PBEsol at r2SCAN's lattice predicts that a Ti dopant on a Si site next to an O interstitial defect (Ti_Si–O_i) in 4H-CSi (4H polytype, charge +1, Cs symmetry, local vibrational mode: the highest of 2, mainly a stretch of C-O) has a mode frequency (harmonic) of 1182 1/cm.
DFT-PBEsol gives the band of the bend of NH bonded to two Si (2 modes per cell) at the reacting site before the step N-H* + SiCl4 → N-SiCl3* + HCl on β-Si3N4(0001) with surface densities of 6.0 nm⁻² for NH2 and 6.0 nm⁻² for NH (cell covering 1.5 square nanometres) (remark: such values missed their lab check in r2SCAN+rVV10) a mean harmonic wavenumber weighted by IR intensity of 1183 1/cm.
r2SCAN+rVV10 predicts that the band of the B-O stretch of O bonded to B and Si (one mode per cell) at the reacting site after the step O-SiMe3* + BCl3 → O-BCl2* + SiMe3Cl (earlier: SiMe3(NMe2) binds at O-H and loses NMe2 as HNMe2) on OH-terminated α-cristobalite SiO2(101) with 4.9 single Si-OH groups per nm² (cell covering 1.6 square nanometres) (remark: such values missed their lab check in r2SCAN+rVV10; the product may have lower forms) has a harmonic normal-mode frequency of 1424 1/cm and a harmonic wavenumber ν̃ of the deuterated analogue (D instead of H) of 1424 1/cm.
DFT-PBEsol predicts that the band of the antisymmetric deformation of CH3 bonded to C (mixed with the umbrella of CH3 bonded to C; the lower in wavenumber of 2 such; one mode per cell) at the reacting site before the step Et* + H* → C2H6 (earlier: C2H6 dissociates at a bond to H) on bare Rh(111) (1.0 nm² cell) (remark: such values missed their lab check in r2SCAN+rVV10) has a harmonic normal-mode frequency of 1266 1/cm.